O-vacancy defect near the interface of an amorphous HfO2 film on amorphous InGaZn4O7 (site with 1 Hf, 1 In and 2 Zn neighbors in amorphous InGaZn4O7, 0.9 Å away from interface 2) was studied in hybrid DFT (HSE06) (remark: one site in one model; the glass itself may hold the carrier; a nearby site is lower; a lower state of another sort isn't counted; not converged with the cell's size; a lower structure may be missing; this method missed its lab check; includes rebonding), where its vertical defect level above the valence band edge of amorphous InGaZn4O7, charge state +2 to +1 equals 3.08 eV, its relaxation energy after the vertical transition from charge +2 to +1 equals 1.58 eV, its vertical defect level above the valence band edge of amorphous InGaZn4O7, charge state +1 to +2 equals 0.56 eV, its relaxation energy after the vertical transition from charge +1 to +2 equals 0.95 eV and its mass-weighted atomic displacement on charge capture or emission, ΔQ (+2/+1) equals 15.5 amu^½ Å.
Zn_Al defect near the interface between amorphous Al2O3 and the amorphous InGaZn4O7 beneath it (site in the amorphous InGaZn4O7 film, 0.4 Å off interface 1, CN = 5 (O)) was studied in hybrid DFT (HSE06) (remark: one site in one model; the glass itself may hold the carrier; this method missed its lab check), where its vertical defect level above the valence band edge of amorphous InGaZn4O7, charge state 0 to -1 equals 2.31 eV, its relaxation energy after the vertical transition from charge 0 to -1 equals 1.61 eV and its mass-weighted atomic displacement on charge capture or emission, ΔQ (0/-1) equals 4.0 amu^½ Å.